orthorhombic Cs₂PtPo₂ in Immm was studied in r2SCAN shifted to the HSE06 gap + SOC, where its refractive index along the a axis at 589 nm equals 4.14, its refractive index n along [010] at λ = 589 nm equals 3.08 and its n (E ∥ c, λ = 589 nm) equals 2.44. hexagonal ordered Mg₀.₅Zn₁.₅Pt in P6/mmm was studied in r2SCAN meta-GGA, where its number of electrons in occupied 5d states per Pt atom equals 9.4, its E_F-referenced center of mass of the occupied Pt 5d partial DOS equals -3.60 eV, its number of electrons in occupied 3d states per Zn atom equals 10 and its E_F-referenced center of mass of the occupied Zn 3d partial DOS equals -7.61 eV. rhombohedral Au₅Sn₄Sb in R-3m was studied in r2SCAN meta-GGA, where its interband contribution to ε_2 at 3 eV equals 6.2 and its interband contribution to ε_2 at 5 eV equals 3.0. Within r2SCAN meta-GGA, monoclinic Ag₂GeS₃ in Cc is found to have a K_0 of 56 GPa.